## BiAlNi6 [Pmm2, no. 25]
DFT-PBEsol results
volume: 12.2 Å³ per atom

## Nb [Im-3m], (110) surface, 13.9 Å film
DFT-PBE results
remark: doubtful: it includes the strain energy of another functional's geometry
surface energy: 2.15 J/m²
lab value: Nb (Im-3m): mean surface energy 2.1 J/m² (high temperature, printed temperature unit doubtful)

## Pd5InAs [P4/mmm], Pt substituting for Pd (12-fold site), 1 in 20
PET-OMat-S (machine-learned potential) results
substitution energy: 0.16 eV

## GeSb2STe3 [R3m, no. 160]
vdW-DF-cx results
formation energy: -0.17 eV per atom